1. monoclinic Cs2TlSb [P2_1/m, no. 11]: PET-MAD-S 1.6 (machine-learned potential) G_Hill 5.43 GPa, E_VRH 14.02 GPa, ν_VRH 0.291, polycrystalline longitudinal elastic wave velocity v_l 1.912 km s⁻¹, transverse elastic wave velocity in the polycrystal 1.037 km s⁻¹, Debye temperature (elastic) 94.34 K
2. monoclinic Cd3Zn2Te4Se [Cm, no. 8]: PET-MAD-S 1.6 (machine-learned potential) G_Hill 17.10 GPa, E_VRH 45.25 GPa, highest zone-center phonon frequency of the computed cell 194.2 1/cm, mixing energy relative to Cd3Zn2Se5 and Cd3Zn2Te5 in the Cm structure 12.62 meV atom⁻¹, ν_VRH 0.323, polycrystalline longitudinal elastic wave velocity v_l 3.396 km s⁻¹
3. orthorhombic GaAl3P2As2 [Amm2, no. 38]: GFN1-xTB (tight binding) G_Hill 33.45 GPa, E_VRH 86.12 GPa, ν_VRH 0.287, hardness (Vickers, empirical estimate) 5.051 GPa, polycrystalline longitudinal elastic wave velocity v_l 5.698 km s⁻¹, transverse elastic wave velocity in the polycrystal 3.113 km s⁻¹
4. triclinic InSb3S2Te4 [P1, no. 1]: rVV10 G_Hill 11.26 GPa, E_VRH 29.18 GPa, ν_VRH 0.296
5. triclinic Sc2CuS2Te2O14 [P-1, no. 2]: SevenNet-l3i5 (machine-learned potential) G_Hill 21.91 GPa, E_VRH 57.07 GPa, highest zone-center phonon frequency of the computed cell 1098 1/cm, ν_VRH 0.302, polycrystalline longitudinal elastic wave velocity v_l 4.393 km s⁻¹, transverse elastic wave velocity in the polycrystal 2.337 km s⁻¹
6. MgLaPd2Al [P4/nmm]: SevenNet-0 (machine-learned potential) G_Hill 11.46 GPa, E_VRH 32.71 GPa, elastic tensor component C11 86.52 GPa, elastic tensor component C12 59.44 GPa, elastic tensor component C13 74.84 GPa, elastic tensor component C33 92.82 GPa
7. Pb4CdTe5 [C2/m]: MACE-MPA-0 (machine-learned potential) G_Hill 15.07 GPa, E_VRH 40.12 GPa, elastic tensor component C11 56.52 GPa, elastic tensor component C12 32.34 GPa, elastic tensor component C13 30.18 GPa, elastic tensor component C33 58.47 GPa
8. KTlCl4 [I41/a]: PET-OMAD-S (machine-learned potential) G_Hill 4.59 GPa, E_VRH 12.26 GPa, elastic tensor component C11 19.63 GPa, elastic tensor component C12 11.34 GPa, elastic tensor component C13 8.52 GPa, elastic tensor component C33 17.33 GPa
9. orthorhombic SrCaPd2Ag2 [Imm2, no. 44]: PET-OMat-S (machine-learned potential) G_Hill 25.04 GPa, E_VRH 66.84 GPa, mixing energy relative to CaPdAg and SrPdAg in the Imma structure 4.899 meV atom⁻¹, ν_VRH 0.335, polycrystalline longitudinal elastic wave velocity v_l 3.760 km s⁻¹, transverse elastic wave velocity in the polycrystal 1.875 km s⁻¹
10. LaAgSeTe [P21/c]: PBEsol G_Hill 27.04 GPa, E_VRH 70.22 GPa, ν_VRH 0.299
11. triclinic MgZnIn2Si2N6 [P1, no. 1]: PET-MAD-S 1.6 (machine-learned potential) G_Hill 89.77 GPa, E_VRH 228.6 GPa, highest zone-center phonon frequency of the computed cell 880.6 1/cm, mixing energy relative to ZnInSiN3 and MgInSiN3 in the Cc structure 1.552 meV atom⁻¹, ν_VRH 0.273, polycrystalline longitudinal elastic wave velocity v_l 7.356 km s⁻¹
12. orthorhombic gallium tantalate (GaTaO4) [Pbcn, no. 60]: MACE-MPA-0 (machine-learned potential) G_Hill 107.6 GPa, E_VRH 276.9 GPa, ν_VRH 0.287, polycrystalline longitudinal elastic wave velocity v_l 6.711 km s⁻¹, transverse elastic wave velocity in the polycrystal 3.667 km s⁻¹, Debye temperature (elastic) 549.3 K